First-principles data

When a C atom (in C7H14HfN3; bonded to H, 2 C and Hf; one of 5 alike) of the adsorbed product of the step O-Hf(C5H5)(NMe2)2* + N2H4 → O-Hf(C5H5)(NMe2)(NHNH2)* + HNMe2 (earlier: HfCp(NMe2)3 binds at O-H and loses NMe2 as HNMe2) on α-cristobalite SiO2(101) with 4.9 single silanols per nm² (coverage 0.61 per nm²) is calculated with PBEsol ΔSCF on r2SCAN+rVV10 geometries (remark: its lab check passed, but had no case like this; the product may have lower forms), the E_B(C 1s) (adsorbate-free surface E_vac = 0, calibrated to one experimental line) is 290.54 eV.